First-principles data

Calculations on trigonal Pt2NiCuAl6 (space group P3m1, #156) with SevenNet-0 (machine-learned potential) yield an elastic constant C44 of 27.96 GPa, a Poisson's ratio (Hill average) of 0.383, a longitudinal speed of sound in a polycrystal of 4.949 km/s, a transverse speed of sound in a polycrystal of 2.158 km/s and an elastic Debye temperature of 291.6 K.
With LDA, we obtain for tetragonal CaMgP (space group I4/mmm, #139) an elastic constant C44 of 44.66 GPa, a Poisson's ratio (Hill average) of 0.191, a longitudinal speed of sound in a polycrystal of 7.015 km/s, a transverse speed of sound in a polycrystal of 4.337 km/s and an elastic Debye temperature of 525.1 K.